formula  case  method  remark  intrinsic-atomic-orbital (IAO) charge of O (ground state) [e]
Al2O3-covered Si(001)  O atom (bonded to 4 Al at 1.79 to 2.14 Å; 3.9 Å into the amorphous Al2O3 from the interface) in a stack  DFT-HSE06  one small model of the interface  -0.87
Al2O3 on InGaZn4O7 (both amorphous)  O atom (bonded to 2 Al at 1.73 to 1.78 Å and 1 Zn at 2.10 Å; 2.6 Å from the defect's centre; 0.2 Å into the amorphous InGaZn4O7 from the interface) at C on O's site with added H (charge -1; 1.6 Å into the amorphous InGaZn4O7 from the interface) in a stack  DFT-HSE06  one small model of the interface; a lower structure may be missing  -1.02
Al2O3 on InGaZnO4 (both amorphous)  O atom (bonded to 1 Ga at 1.80 Å and 2 Zn at 1.98 to 2.00 Å; 3.3 Å from the defect's centre; 1.2 Å into the amorphous InGaZnO4 from the interface) at an O vacancy with added N (charge +3; spin moment 2 μB; 2.7 Å into the amorphous InGaZnO4 from the interface) in a stack  DFT-HSE06  one small model of the interface; includes a wider rearrangement of the stack; atoms move off their sites  -1.04
interface model of orthorhombic Hf0.5Zr0.5O2(100) on a-SiO2  O atom (bonded to 2 Hf at 2.09 to 2.10 Å and 1 Zr at 2.21 Å; 0.3 Å from the defect's centre; 5.5 Å into the orthorhombic Hf0.5Zr0.5O2 from the interface) at an O vacancy (charge +2; 5.7 Å into the orthorhombic Hf0.5Zr0.5O2 from the interface) in a stack  DFT-HSE06  one small model of the interface; the alloy is an ordered stand-in; atoms move off their sites; the defect has rebonded away from its first site  -0.82
La2O3 on HfO2 (both amorphous)  O atom (bonded to 4 La at 2.32 to 2.63 Å; 5.8 Å into the amorphous La2O3 from the interface) in a stack  DFT-HSE06  one small model of the interface  -0.72
m-phase HfO2(001) on an amorphous SiO2 layer  O atom (bonded to 1 H at 0.97 Å and 2 Hf at 2.19 Å; bonded to the added H; 0.7 Å into the monoclinic HfO2 from the interface) at an O vacancy with added 2 H (charge +4; 1.6 Å into the monoclinic HfO2 from the interface) in a stack  DFT-HSE06  one small model of the interface; the passivant doesn't stay bonded at the defect  -0.79
Si(001)–SiO2 interface model 4  O atom (bonded to 2 Si at 1.64 Å with an angle of 130°; 3.6 Å from the defect's centre; 1.2 Å into the amorphous SiO2 from the interface) at a Si dangling bond (backed by three Si, a model of the Pb1 centre) (charge 0; spin moment 1 μB; 0.8 Å into the Si from the interface) in a stack  DFT-HSE06  one small model of the interface  -0.90
Al0.25Ga0.75N(0001)–Al2O3 interface structure  O atom (bonded to 1 Al at 1.87 Å and 2 Ga at 1.96 to 2.01 Å; 0.1 Å from the defect's centre; 1.5 Å into the Al0.25Ga0.75N from the interface at the Ga face (0001) of Al0.25Ga0.75N) at an N vacancy (charge +1; 1.5 Å into the Al0.25Ga0.75N from the interface at the Ga face (0001) of Al0.25Ga0.75N) in a stack  DFT-HSE06  one small model of the interface; the glass has partly ordered; includes a wider rearrangement of the stack; atoms move off their sites  -0.75
HfO2 on InGaZnO4 (both amorphous)  O atom (bonded to 1 O at 1.48 Å and 3 Hf at 2.18 to 2.66 Å; 5.3 Å from the defect's centre; 4.0 Å into the amorphous HfO2 from the interface) at an O vacancy with added 2 F (charge +2; 0.9 Å into the amorphous HfO2 from the interface) in a stack  DFT-HSE06  one small model of the interface; includes a wider rearrangement of the stack; atoms move off their sites  -0.44
SiO2/GaN stack with interfaces on the polar GaN faces  O atom (bonded to 2 Si at 1.61 to 1.63 Å with an angle of 143°; 4.8 Å from the defect's centre; 3.2 Å into the amorphous SiO2 from the interface at the Ga face (0001) of GaN) at an O vacancy (charge 0; 1.2 Å into the amorphous SiO2 from the interface at the Ga face (0001) of GaN) in a stack  DFT-HSE06  one small model of the interface  -0.92
GeO2 on Ge(110)  O atom (bonded to 1 H at 0.98 Å and 1 Ge at 1.73 Å with an angle of 116°; 1.9 Å into the amorphous GeO2 from the interface) in a stack  DFT-HSE06  one small model of the interface  -0.82
amorphous Al2O3 layer on the ZnO(11-20) substrate  O atom (bonded to 3 Al at 1.79 to 2.09 Å and 1 Zn at 2.10 Å; 0.7 Å into the amorphous Al2O3 from the interface) in a stack  DFT-HSE06  one small model of the interface  -0.96
HfO2/SiO2 on Si(001)  O atom (bonded to 2 Si at 1.60 to 1.70 Å with an angle of 152°; 2.3 Å from the defect's centre; 1.0 Å into the amorphous SiO2 from the Si/SiO2 interface at the channel's upper face) at interstitial H (charge -1; 0.9 Å into the amorphous SiO2 from the Si/SiO2 interface at the channel's upper face) in a stack  DFT-HSE06  one small model of the interface  -0.93
HfO2 on InGaZn4O7 (both amorphous)  O atom (bonded to 3 Zn at 1.96 to 2.09 Å and 1 Hf at 2.21 Å; 1.5 Å into the amorphous InGaZn4O7 from the interface) in a stack  DFT-HSE06  one small model of the interface  -1.25
amorphous ZrO2 on amorphous Al2O3  O atom (bonded to 2 Al at 1.73 to 1.76 Å with an angle of 115°; 3.3 Å from the defect's centre; 4.7 Å into the amorphous Al2O3 from the interface) at an O vacancy (charge 0; 5.2 Å into the amorphous Al2O3 from the interface) in a stack  DFT-HSE06  one small model of the interface  -0.92
SiO2 on the polar faces of 4H-SiC (model 2)  O atom (bonded to 2 Si at 1.61 to 1.62 Å with an angle of 137°; 5.6 Å into the amorphous SiO2 from the interface at the C face (000-1) of 4H-SiC) in a stack  DFT-HSE06  one small model of the interface  -0.93
HfO2 on In-terminated InAs(001)  O atom (bonded to 4 Hf at 2.07 to 2.53 Å; 5.2 Å into the amorphous HfO2 from the interface) in a stack  DFT-HSE06  one small model of the interface  -0.79
amorphous HfO2 on monolayer WSe2  O atom (bonded to 2 Hf at 1.93 to 1.99 Å with an angle of 109°; 0.0 Å from the defect's centre; 1.5 Å into the amorphous HfO2 from the interface) at an O dangling bond (backed by two Hf) (charge -1; 1.5 Å into the amorphous HfO2 from the interface) in a stack  HSE06 on HSE06+D3(BJ) geometries  one small model of the interface  -0.73
Al2O3/4H-SiC(0001) stack  O atom (bonded to 4 Al at 1.89 to 2.02 Å; 2.8 Å into the amorphous Al2O3 from the interface at the Si face (0001) of 4H-SiC) in a stack  DFT-HSE06  one small model of the interface  -0.85
Al2O3 on In3GaZn2O8 (both amorphous)  O atom (bonded to 1 H at 0.98 Å, 1 Al at 1.97 Å and 1 In at 2.06 Å; bonded to the added H; 2.0 Å into the amorphous In3GaZn2O8 from the interface) at an O vacancy with added H (charge +3; 2.2 Å into the amorphous In3GaZn2O8 from the interface) in a stack  DFT-HSE06  one small model of the interface; includes a wider rearrangement of the stack; atoms move off their sites; the passivant doesn't stay bonded at the defect  -0.73
SiO2 on Si0.5Ge0.5(001) biaxially strained to the Si lattice constant  O atom (bonded to 2 Si at 1.63 to 1.66 Å with an angle of 130°; 3.4 Å from the defect's centre; 0.8 Å into the amorphous SiO2 from the interface) at a Si dangling bond (backed by two Si and one Ge) (charge 0; spin moment 1 μB; 0.8 Å into the Si0.5Ge0.5 from the interface) in a stack  DFT-HSE06  one small model of the interface; the alloy is an ordered stand-in  -0.89
amorphous SiO2 on β-Ga2O3(-201)  O atom (bonded to 2 Si at 1.60 Å with an angle of 140°; 6.0 Å into the amorphous SiO2 from the interface) in a stack  DFT-HSE06  one small model of the interface  -0.92
HfO2/SiO2 on Si0.75Ge0.25(001) pseudomorphically strained to Si  O atom (bonded to 2 Si at 1.60 to 1.68 Å with an angle of 147°; 2.6 Å from the defect's centre; at the Si0.75Ge0.25/SiO2 interface at the channel's upper face) at interstitial H (charge +1; 0.9 Å into the Si0.75Ge0.25 from the Si0.75Ge0.25/SiO2 interface at the channel's upper face) in a stack  DFT-HSE06  one small model of the interface; the alloy is an ordered stand-in  -0.88
SiO2/Si0.25Ge0.75(001) stack (unstrained substrate)  O atom (bonded to 2 Si at 1.62 Å with an angle of 158°; 5.4 Å into the amorphous SiO2 from the interface) in a stack  DFT-HSE06  one small model of the interface; the alloy is an ordered stand-in  -0.92
Al2O3 on the As-terminated (001) face of GaAs  O atom (bonded to 2 Al at 1.66 to 1.67 Å with an angle of 167°; 4.7 Å into the amorphous Al2O3 from the interface) in a stack  DFT-HSE06  one small model of the interface  -0.93
SiO2 on InGaZnO4 (both amorphous)  O atom (bonded to 1 Si at 1.61 Å and 1 In at 2.00 Å with an angle of 132°; 1.8 Å from the defect's centre; 0.9 Å into the amorphous SiO2 from the interface) at an O vacancy with added 2 H (charge +2; 1.0 Å into the amorphous SiO2 from the interface) in a stack  DFT-HSE06  one small model of the interface; includes a wider rearrangement of the stack  -0.89
Al2O3 on InGa3Zn2O8 (both amorphous)  O atom (bonded to 3 Al at 1.75 to 1.97 Å; 5.6 Å into the amorphous Al2O3 from the interface) in a stack  DFT-HSE06  one small model of the interface  -0.89
Si3N4 with an overlayer of SiO2 (model 2)  O atom (bonded to 2 Si at 1.69 to 1.70 Å with an angle of 115°; 2.3 Å from the defect's centre; 2.1 Å into the amorphous Si3N4 from the interface) at a Si dangling bond (backed by three N) (charge 0; spin moment 1 μB; 2.3 Å into the amorphous Si3N4 from the interface) in a stack  DFT-HSE06  one small model of the interface  -0.90
Al2O3 on cation-terminated In0.5Ga0.5As(001)  O atom (bonded to 3 Al at 1.83 to 1.90 Å; 2.6 Å from the defect's centre; 4.1 Å into the amorphous Al2O3 from the interface) at an O vacancy (charge 0; 5.8 Å into the amorphous Al2O3 from the interface) in a stack  DFT-HSE06  one small model of the interface; the alloy is an ordered stand-in  -0.88
Al2O3 on the In-terminated (001) face of InAs  O atom (bonded to 3 Al at 1.74 to 1.77 Å; 5.3 Å into the amorphous Al2O3 from the interface) in a stack  DFT-HSE06  one small model of the interface  -0.91
HfO2-covered Si(001)  O atom (bonded to 3 Hf at 2.02 to 2.18 Å; 3.6 Å from the defect's centre; 3.0 Å into the amorphous HfO2 from the interface) at an O vacancy (charge 0; 0.9 Å into the amorphous HfO2 from the interface) in a stack  DFT-HSE06  one small model of the interface  -0.76
HfO2 on Ga-terminated GaAs(001)  O atom (bonded to 1 Ga at 1.85 Å and 2 Hf at 2.03 to 2.19 Å; 1.2 Å into the amorphous HfO2 from the interface) in a stack  DFT-HSE06  one small model of the interface  -0.77